{"formula": "B2 CoAl", "sg": "Pm-3m", "case": "(100) surface, ending in half a plane of Al over Co", "xc": "DFT (r2SCAN)", "outward displacement of the outermost Al atoms relative to the slab centre [Å]": -0.11}
{"formula": "ScMn3Ba4O12(10-11)", "sg": "R-3m, No. 166", "case": "terminated by half a layer of Sc over Ba", "xc": "DFT (r2SCAN)", "outward displacement of the outermost Sc atoms relative to the slab centre [Å]": -0.30}
{"formula": "Nb2W3Mo2", "sg": "R-3m", "case": "(10-17) surface, ending in Nb2W3Mo2 over Nb2W3Mo2", "xc": "DFT (r2SCAN)", "outward displacement of the outermost Nb atoms relative to the slab centre [Å]": 0.04, "outward displacement of the outermost W atoms relative to the slab centre [Å]": -0.12, "outward displacement of the outermost Mo atoms relative to the slab centre [Å]": -0.07}
{"formula": "CdMgTe2(100)", "sg": "P-4m2, No. 115", "case": "terminated by half a layer of CdTe over MgTe", "xc": "r²SCAN+rVV10", "outward displacement of the outermost Cd atoms relative to the slab centre [Å]": -0.65, "outward displacement of the outermost Te atoms relative to the slab centre [Å]": 0.17}
{"formula": "Ag4Mg3(101)", "sg": "I4/mmm, No. 139", "case": "terminated by half a layer of Mg over Mg and Ag", "xc": "DFT (r2SCAN)", "outward displacement of the outermost Mg atoms relative to the slab centre [Å]": -0.15}
{"formula": "body-centered cubic Al(100)", "case": "terminated by Al over Al", "xc": "DFT (r2SCAN)", "outward displacement of the outermost Al atoms relative to the slab centre [Å]": 0.04}
{"formula": "AgPd5P(101)", "sg": "P4/mmm, No. 123", "case": "terminated by half a layer of Pd over Pd and Pd", "xc": "DFT (r2SCAN)", "outward displacement of the outermost Pd atoms relative to the slab centre [Å]": -0.16}
{"formula": "Y6Se5(001)", "sg": "C2/m, No. 12", "case": "terminated by half a layer of Se over 3 Y", "xc": "r²SCAN+rVV10", "outward displacement of the outermost Se atoms relative to the slab centre [Å]": 0.03}
{"formula": "Ga2CuPtSr(103)", "sg": "P4/nmm, No. 129", "case": "terminated by CuGa over Pt", "xc": "DFT (r2SCAN)", "outward displacement of the outermost Cu atoms relative to the slab centre [Å]": -0.31, "outward displacement of the outermost Ga atoms relative to the slab centre [Å]": -0.11}
{"formula": "6H-perovskite Ru2CaBa3O9(10-10)", "case": "terminated by half a layer of Ba2Ca2 over O", "xc": "DFT (r2SCAN)", "outward displacement of the outermost Ba atoms relative to the slab centre [Å]": -0.34, "outward displacement of the outermost Ca atoms relative to the slab centre [Å]": -0.12}
{"formula": "In4Ir4Sr3(110)", "sg": "I-43m, No. 217", "case": "terminated by half a layer of Sr over In", "xc": "DFT (r2SCAN)", "outward displacement of the outermost Sr atoms relative to the slab centre [Å]": -0.10}
{"formula": "NiWP(10-10)", "sg": "P-62m, No. 189", "case": "terminated by half a layer of NiWP over Ni", "xc": "DFT (r2SCAN)", "outward displacement of the outermost P atoms relative to the slab centre [Å]": -0.03, "outward displacement of the outermost W atoms relative to the slab centre [Å]": -0.53, "outward displacement of the outermost Ni atoms relative to the slab centre [Å]": -0.18}